At the PBEsol+D3(BJ) level, monoclinic ZnSiPBi in Cc shows an E_f of 0.0 eV/atom.